Calculated properties

| Formula | Symmetry | Case | Functional | Remark | Result |
|---|---|---|---|---|---|
| Ni solute atom at the Σ3 (111) symmetric tilt grain boundary about [1-10] in fcc Rh | - | area per solute atom of 0.75 nm² | GGA-PBEsol | the same calculation in r2SCAN missed its lab check | segregation energy at the most stable site, relative to a substitutional site in bulk Rh (negative = favorable segregation) -0.03 eV |
| P diffusion along the Σ = 9 (114)[1-10] symmetric tilt boundary in body-centered cubic Mo | - | - | RPBE | the same calculation in r2SCAN missed its lab check | total activation energy for diffusion along [1-10] 1.40 eV; total activation energy for diffusion along [22-1] 3.11 eV; activation energy in the easiest direction minus the bulk value -2.22 eV; activation energy in the easiest direction minus the bulk value, plus the segregation energy -4.14 eV |
| 4H-SiC | P63mc | Sc on Si's site next to a vacancy of C, on the hexagonal site of C and the quasi-cubic site of Si, net spin 1 μB at charge 0 and 0 μB at charge -1 | HISS | the spin is unsure; such barriers missed their lab check, and real ones can be far lower | classical electron trapping barrier from configuration-coordinate potential energy curves, defect charge 0 before capture 0.50 eV; electron capture barrier from Marcus theory (initial charge state 0) 0.35 eV; classical hole capture barrier at charge -1 from the configuration coordinate diagram 2.20 eV; Marcus barrier for valence-band hole capture by the -1 charge state 1.99 eV |
| hexagonal V2AlC | #194 | Mg at the vanadium position (Mg_V) | r²SCAN | - | magnetic moment on the Mg atom 0 μB; defect relaxation volume 5.5 Å3; minimum Mg-C distance 2.15 Å; minimum Mg-Al distance 2.72 Å |
| amorphous indium gallium zinc oxide with an atomic ratio of In:Ga:Zn = 1:4:1 | - | Ga atom (bonded to 4 O; 3.92 Å from the defect) at an O vacancy with one H 2.5 Å away (charge +1; as H on metal; the missing O was bonded to 3 Ga; the metals nearest to the vacant site are Ga at 1.8 Å, Ga at 2.2 Å, Ga at 2.3 Å, Zn at 2.8 Å and Ga at 3.1 Å) | HSE06 on r2SCAN geometries | such values missed their lab check; a learned potential made the glass | ⁷¹Ga NMR quadrupolar coupling parameter C_Q -15.4 MHz |
| N-decorated O vacancy near the interface of amorphous HfO2 on amorphous SiO2 | - | 0.3 Å into the a-HfO2 from interface 1 | HISS | one site in one model; shallow levels aren't counted | equilibrium trap charge state with EF at Ev of a-HfO2 2 e; most stable charge state when EF lies at the CBM of a-HfO2 -1 e |
| solid Os(cod)(C7H7F) (C7H7F has SMILES Cc1ccc(F)cc1) | - | molecular crystal, P21/c, Z = 4 per primitive cell, hypothetical packing taken from the Ru analogue, ordered model of a disordered structure | r2SCAN+rVV10//rev-vdW-DF2 | the same calculation in rev-vdW-DF2 missed its lab check on differences between like compounds; melting and decomposition are ignored | log10 of the vapor pressure in Pa at 25 °C -4.1; log10 of the vapor pressure in Pa at 75 °C -1.2; log10 of the vapor pressure in Pa at 125 °C 1.0; log10 of the vapor pressure in Pa at 175 °C 2.7; T_subl at p_sat = 1 Torr 431 K |
| gas-phase oxidative addition Rh(C2H4)Cp + SiHCl3 → RhH(SiCl3)(C2H4)Cp | - | - | r2SCAN-D4//ωB97X-D3(BJ) | the same calculation in ωB97M-V missed its lab check on activation energies | activation enthalpy at 298 K relative to the separated reactants on the singlet surface -28.3 kJ/mol |